First-principles data

crystal, symmetry, case, theory, result, lab value
Ti2Au2AlTl, P-4m2, -, HSE06, calculated minimum direct energy gap 0.836 eV; G_H 49.77 GPa; VRH Young's modulus 131.7 GPa; elastic stiffness constant C11 202.4 GPa; elastic stiffness constant C12 70.15 GPa; elastic stiffness constant C13 101.0 GPa, -
Sn2ZrS4Se2, #12, -, HSE06, calculated minimum direct energy gap 1.352 eV, -
SO2, Aea2, at 1.5 GPa, HSE06+D3, calculated minimum direct energy gap 5.032 eV; directionally averaged hole effective mass (harmonic mean) 1.675 m_0, -
ordered CdSe0.5Te0.5, #115, -, LDA, calculated minimum direct energy gap 0.344 eV, -
SnHgAg2STe3, #8, -1.6% isotropic strain within the (010) plane, HSE06, calculated minimum direct energy gap 0.468 eV, -
Li4Pb2S5O, Cm, on the lattice of Li4Ge2S5O, RS-DDH+SOC, calculated minimum direct energy gap 1.562 eV, -
SnGe2Si3N8, #9, -, DD-r2SCANH, calculated minimum direct energy gap 5.195 eV, -
cesium barium phosphide CsBaP, #129, -, B3LYP, calculated minimum direct energy gap 2.051 eV, -
Xe, Fm-3m, -, HISS+SOC, calculated minimum direct energy gap 7.386 eV, "Xe (solid, Fm-3m): band gap 9.33 eV"
C4H3F2N, #61, under an applied pressure of 1 GPa, r2SCAN+D3(BJ), calculated minimum direct energy gap 3.710 eV, -
BaBiTe2F, C2/m, -, SCAN0, calculated minimum direct energy gap 1.949 eV, -
Zr3S2Se4, #156, -, r2SCAN+D3(BJ), calculated minimum direct energy gap 1.241 eV, -